DFT results

When the etch step CH3F(g) → CH3 (on 1 O) + F (on 1 Al), with the surface's O-Al and O-Al formed, and O-Al parted (CH3F breaking its C-F bond) on pristine amorphous Al₂O₃ (in-plane cell area of 1.11 nm²) is calculated with HSE06-D3(BJ)//r2SCAN+rVV10 (remark: not checked against measurements; one patch of a glass that a learned potential made), the activation energy from the adsorbed state is 1.43 eV, the transition-state energy relative to the separated reactants is 0.60 eV and the reverse activation barrier is 2.65 eV. When a freestanding (110)-oriented rutile TiO₂ (P42/mnm) film 6 cation layers thick (2 × 1 lateral supercell, no passivation, Gd_Ti ×2 and V_O ×1 per 38 Å² cell, dopants in the outermost cation plane) is calculated with PBEsol on r2SCAN+rVV10 geometries (remark: the same calculation in r2SCAN+rVV10 missed its lab check; includes a lasting rearrangement of the host), the segregation energy referenced to dopants in the middle of the film (negative when segregation is favored) is -0.307 eV per Gd.